Computed values

* CsLi$_2$Mn$_3$Sn$_3$ in Cmmm: r2SCAN meta-GGA magnetic moment 0.55 μB per atom
* KBiFe2O5 in P3: r²SCAN+U (remark: the magnetic order is undecided) maximum on-site magnetic moment 4.01 μB, saturation magnetization 0.00 T
* Al(N$_3$)$_3$ (aluminium triazide) in R-3: r2SCAN meta-GGA formation energy from the elements 0.23 eV/atom
* TiMoGa in P6$_3$/mmc, non-spin-polarized: r2SCAN meta-GGA volume 15.2 Å3/atom
* Ba$_2$Ni$_2$O$_5$ in P3m1: r²SCAN+U density ρ 5.71 g/cm^3
* MgCrV$_2$O$_6$ in R3: r²SCAN+rVV10 calculated minimum direct band gap 0.48 eV
* Rb$_2$UO$_4$ (rubidium monouranate) in I4/mmm: r²SCAN+U calculated minimum direct band gap 2.51 eV
* Lu$_2$CI$_2$ in R-3m: HSE06 hybrid DFT calculated minimum direct band gap 1.76 eV